SevenNet-l3i5 (machine-learned potential) gives CdHg<sub>2</sub>S<sub>4</sub>Zn in P3m1, No. 156 a polycrystalline shear modulus in the Voigt-Reuss-Hill approximation of 15.40 GPa, an E<sub>VRH</sub> of 42.18 GPa, an elastic stiffness coefficient c<sub>11</sub> of 72.58 GPa, an elastic stiffness coefficient c<sub>12</sub> of 45.32 GPa, an elastic stiffness coefficient c<sub>13</sub> of 38.71 GPa and an elastic stiffness coefficient c<sub>33</sub> of 94.68 GPa.
MACE-MPA-0 (machine-learned potential) predicts that titanium monophosphide in Fm-3m, No. 225 (on the lattice of ScP) has a polycrystalline shear modulus in the Voigt-Reuss-Hill approximation of 49.01 GPa, an E<sub>VRH</sub> of 107.8 GPa, an elastic stiffness coefficient c<sub>11</sub> of 114.5 GPa, an elastic stiffness coefficient c<sub>12</sub> of 10.11 GPa, an elastic stiffness coefficient c<sub>44</sub> of 46.98 GPa and an isotropic Poisson ratio (VRH) of 0.100.
SevenNet-l3i5 (machine-learned potential) gives Ge<sub>5</sub>SSe<sub>3</sub>Te in R3m, No. 160 (remark: doubtful: it relaxed to a cell whose proportions differ from the given one's by over 8%) a polycrystalline shear modulus in the Voigt-Reuss-Hill approximation of 12.47 GPa, an E<sub>VRH</sub> of 32.70 GPa, an elastic stiffness coefficient c<sub>11</sub> of 73.99 GPa, an elastic stiffness coefficient c<sub>12</sub> of 28.61 GPa, an elastic stiffness coefficient c<sub>13</sub> of 21.13 GPa and an elastic stiffness coefficient c<sub>33</sub> of 23.05 GPa.
MACE-MPA-0 (machine-learned potential) gives CdCo<sub>4</sub>Mg<sub>2</sub>O<sub>7</sub> in R3m, No. 160 a polycrystalline shear modulus in the Voigt-Reuss-Hill approximation of 39.07 GPa, an E<sub>VRH</sub> of 106.5 GPa, an elastic stiffness coefficient c<sub>11</sub> of 194.8 GPa, an elastic stiffness coefficient c<sub>12</sub> of 101.6 GPa, an elastic stiffness coefficient c<sub>13</sub> of 87.79 GPa and an elastic stiffness coefficient c<sub>33</sub> of 225.5 GPa.
Hartree-Fock predicts that FrRbMnF5 in Pmmm has a polycrystalline shear modulus in the Voigt-Reuss-Hill approximation of 10.31 GPa, an E<sub>VRH</sub> of 26.40 GPa, a largest local magnetic moment (spin contribution) of 3.629 μ_B, an isotropic Poisson ratio (VRH) of 0.281, a longitudinal sound velocity v<sub>l</sub> (polycrystalline) of 2.862 km/s and a transverse sound velocity v<sub>t</sub> of the polycrystalline aggregate of 1.581 km/s.
PET-MAD-S 1.6 (machine-learned potential) predicts that Cd<sub>4</sub>SSe<sub>2</sub>Te in P4/mmm, No. 123 has a polycrystalline shear modulus in the Voigt-Reuss-Hill approximation of 29.56 GPa, an E<sub>VRH</sub> of 76.20 GPa, an elastic stiffness coefficient c<sub>11</sub> of 98.16 GPa, an elastic stiffness coefficient c<sub>12</sub> of 44.36 GPa, an elastic stiffness coefficient c<sub>13</sub> of 38.33 GPa and an elastic stiffness coefficient c<sub>33</sub> of 103.2 GPa.
SevenNet-l3i5 (machine-learned potential) gives Cd<sub>2</sub>GeP<sub>4</sub>Si in I-4, No. 82 a polycrystalline shear modulus in the Voigt-Reuss-Hill approximation of 25.74 GPa, an E<sub>VRH</sub> of 68.20 GPa, an elastic stiffness coefficient c<sub>11</sub> of 91.32 GPa, an elastic stiffness coefficient c<sub>12</sub> of 54.44 GPa, an elastic stiffness coefficient c<sub>13</sub> of 53.04 GPa and an elastic stiffness coefficient c<sub>33</sub> of 81.18 GPa.
PBEsol predicts that Eu<sub>4</sub>MgSr in P4/mmm, No. 123 (on the lattice of SrCa4Mg) has a polycrystalline shear modulus in the Voigt-Reuss-Hill approximation of 10.82 GPa, an E<sub>VRH</sub> of 26.12 GPa, an elastic stiffness coefficient c<sub>11</sub> of 26.78 GPa, an elastic stiffness coefficient c<sub>12</sub> of 5.47 GPa, an elastic stiffness coefficient c<sub>13</sub> of 12.29 GPa and an elastic stiffness coefficient c<sub>33</sub> of 19.82 GPa.
MACE-MPA-0+D3(BJ) (machine-learned potential) predicts that trigonal selenium has a polycrystalline shear modulus in the Voigt-Reuss-Hill approximation of 7.23 GPa, an E<sub>VRH</sub> of 19.41 GPa, a ΔE relative to P3221 of 0.00 meV/atom and an isotropic Poisson ratio (VRH) of 0.343. Experiment gives Se (P3121) a shear modulus of 9.2 GPa (trigonal, isotropic value for single-crystal data), a Young's modulus of 23.4 GPa (hexagonal, isotropic average of single-crystal elastic constants, ultrasonics) and a Poisson's ratio of 0.27 (from measured elastic constants, ultrasonic).
PET-OMat-S+D3(BJ) (machine-learned potential) gives B4P3As in R3m a polycrystalline shear modulus in the Voigt-Reuss-Hill approximation of 143.9 GPa, an E<sub>VRH</sub> of 327.8 GPa, an elastic stiffness coefficient c<sub>11</sub> of 355.2 GPa, an elastic stiffness coefficient c<sub>12</sub> of 57.00 GPa, an elastic stiffness coefficient c<sub>13</sub> of 40.01 GPa and an elastic stiffness coefficient c<sub>33</sub> of 377.2 GPa.
PET-MAD-S 1.6 (machine-learned potential) gives GaAl6Sb4As3 in R3m a polycrystalline shear modulus in the Voigt-Reuss-Hill approximation of 32.38 GPa, an E<sub>VRH</sub> of 81.73 GPa, an elastic stiffness coefficient c<sub>11</sub> of 104.5 GPa, an elastic stiffness coefficient c<sub>12</sub> of 35.63 GPa, an elastic stiffness coefficient c<sub>13</sub> of 29.26 GPa and an elastic stiffness coefficient c<sub>33</sub> of 118.1 GPa.
PET-OMat-S (machine-learned potential) gives Co<sub>2</sub>Fe<sub>3</sub>Pd<sub>2</sub> in I4mm, No. 107 (remark: doubtful: it relaxed to a cell whose proportions differ from the given one's by over 8%) a polycrystalline shear modulus in the Voigt-Reuss-Hill approximation of 48.37 GPa, an E<sub>VRH</sub> of 132.8 GPa, an isotropic Poisson ratio (VRH) of 0.373, a longitudinal sound velocity v<sub>l</sub> (polycrystalline) of 5.077 km/s, a transverse sound velocity v<sub>t</sub> of the polycrystalline aggregate of 2.288 km/s and a Debye temperature from elastic constants of 328.5 K.